compound; symmetry; system; method; result
Ti₂AlN; P6₃/mmc, No. 194; fluorine interstitial migration, highest-energy transition state of (001) in-plane migration, F with 3 Al and 1 Ti neighbors; DFT-r2SCAN; "closest F-Al contact 1.95 angstrom; closest F-Ti contact 2.07 angstrom; F offset from the nearest ideal Al position 1.68 angstrom; jump length λ of the fluorine atom 1.97 angstrom"
fluorine at a Σ3 (112)[11̄0] symmetrical tilt grain boundary in face-centered cubic aluminum; -; substitutional solute on the Al site, 2.56 atoms nm⁻²; DFT-r2SCAN; "smallest distance between an fluorine atom and any aluminum atom 1.85 angstrom; expansion normal to the boundary relative to the clean boundary -0.09 angstrom"